Computed values

Calculations on CoNiSi4 [P4/mmm] with LDA yield a volume of 12.5 Å³/atom.
Calculations on the (0001) surface of 4H-Ge [P63/mmc] (19.7 Å film, hydrogen-capped) with PBEsol+D3(BJ)+SOC yield a work function of 4.16 eV.
Calculations on Ge₄Te₃Se [R3m, #160] with SCAN (remark: doubtful: it includes the strain energy of another functional's geometry) yield an energy of mixing from GeTe and GeSe in the R3m structure of 8.602 meV/atom.
Calculations on the (112̄0) surface of ScCuS₂ [P3m1, #156] (3.8 Å film) with PBE yield a surface energy of 0.42 J/m2.
With PBE, we obtain for the (11-20) surface of Sn2SiGe3 [P3m1] (4.2 Å film, hydrogen-capped) an ionization energy of 4.98 eV.
Calculations on the (112̄0) surface of CuPt-ordered Ga₂PAs (6.0 Å film) with revPBE yield a surface energy of 0.58 J/m2.
With PBEsol, we obtain for gallium-site boron in GaAl₃N₄ [P3m1, #156] (1 in 4) a substitution energy of 0.20 eV.
With HSE06, we obtain for the (0 0 1) surface of Si [C2/m, #12] (11.1 Å film, hydrogen-capped) a theoretical smallest direct gap of 2.074 eV. Experimentally, bulk Si (Fd-3m) has a smallest direct gap of 3.5 eV (298 K, at zone centre).
Calculations on a sheet of TiSnW2S4Se4 with r2SCAN yield a work function of 5.74 eV.
Calculations on the (1 1 0) surface of face-centered cubic Au (13.0 Å film) with PBEsol+D3(BJ) (remark: doubtful: it includes the strain energy of another functional's geometry) yield a surface energy of 2.46 J/m2. When Au (Fm-3m) is measured, the mean surface energy is 1.4 J/m² (solid-vapor).
Calculations on antimony-site selenium (site 2 of 5) in InGa₆As₂Sb₅ [R3m, #160] (20% Se) with vdW-DF-cx yield a density of states within about 0.4 eV of the Fermi level of 0.126 states/eV per atom.
Calculations on PbCdSe2 [R-3m] with PET-OMAD-S (machine-learned potential) (remark: without LO-TO splitting) yield a highest zone-center phonon frequency of 158 cm-1.